Computed values

beta-GaSe, atomically thin sheet, 3 layers thick | r2SCAN+D3(BJ) | mean nearest-neighbour distance: 2.444 Å | vertical height h between the lowest and highest atoms: 20.94 Å | mean spacing of neighbouring layers: 8.092 Å
(10-10)-oriented HfN surface (space group P6<sub>3</sub>/mmc), slab thickness = 8.2 Å | GGA-PBE | mean nearest-neighbour distance: 2.216 Å | extent of the slab's atomic coordinates along the surface normal: 6.830 Å | shortest nearest-neighbor distance: 2.180 Å
LiNbO<sub>3</sub>, (10-11) surface slab, about 9 Å thick, with sulfur in place of the outermost oxygen | GGA-PBE | mean nearest-neighbour distance: 1.951 Å | vertical height h between the lowest and highest atoms: 9.242 Å | nearest-neighbour separation between a substitutional atom and the host film: 2.223 Å
(110)-oriented thortveitite-type In<sub>2</sub>Ge<sub>2</sub>O<sub>7</sub> surface (space group C2/m), slab thickness = 10.6 Å | GGA-PBE | mean nearest-neighbour distance: 1.847 Å | extent of the slab's atomic coordinates along the surface normal: 9.927 Å | shortest nearest-neighbor distance: 1.759 Å
Ta<sub>2</sub>O<sub>5</sub>, (010) surface slab, about 13 Å thick, with sulfur in place of the outermost oxygen | GGA-PBE | mean nearest-neighbour distance: 2.035 Å | vertical height h between the lowest and highest atoms: 13.05 Å | nearest-neighbour separation between a substitutional atom and the host film: 2.243 Å
HfSeTe (space group Cm), atomically thin sheet, 2 layers thick | PBE+D3(BJ) | mean nearest-neighbour distance: 2.732 Å | vertical height h between the lowest and highest atoms: 10.15 Å | mean spacing of neighbouring layers: 6.438 Å
La2Ni2In (space group P4/mbm), (100) surface, 3.8 Å film | GGA-PBEsol | mean nearest-neighbour distance: 2.500 Å | extent of the slab's atomic coordinates along the surface normal: 2.983 Å | shortest nearest-neighbor distance: 2.417 Å
TaMoTe3Se, sheet | GGA-PBEsol | mean nearest-neighbour distance: 2.644 Å | vertical height h between the lowest and highest atoms: 3.779 Å | a-axis length: 3.435 Å | unit-cell parameter b: 6.063 Å | mean nearest-neighbour (NN) distance of tellurium for a coordination number of 3: 2.755 Å | mean nearest-neighbour (NN) distance of selenium for a coordination number of 3: 2.540 Å
Ta<sub>2</sub>GaC, (10-10) surface slab, film thickness ~8 Å, plane indexed on the ordered lattice, Li replacing the outermost Ga atoms | GGA-PBEsol | mean nearest-neighbour distance: 2.272 Å | vertical height h between the lowest and highest atoms: 7.354 Å | nearest-neighbour separation between a substitutional atom and the host film: 2.715 Å
(11-20)-oriented ZrMoN<sub>2</sub> surface (space group P-6m2), slab thickness = 7.4 Å | GGA-PBEsol | mean nearest-neighbour distance: 2.093 Å | extent of the slab's atomic coordinates along the surface normal: 6.085 Å | shortest nearest-neighbor distance: 2.011 Å
(010)-oriented YScIn<sub>2</sub>N<sub>4</sub> surface (space group C2/m), slab thickness = 6.7 Å | GGA-PBE | mean nearest-neighbour distance: 2.163 Å | extent of the slab's atomic coordinates along the surface normal: 5.470 Å | shortest nearest-neighbor distance: 2.099 Å
(110)-oriented Li<sub>2</sub>Au<sub>5</sub> surface (space group C2/m), slab thickness = 8.0 Å | GGA-PBEsol | mean nearest-neighbour distance: 2.701 Å | extent of the slab's atomic coordinates along the surface normal: 7.297 Å | shortest nearest-neighbor distance: 2.664 Å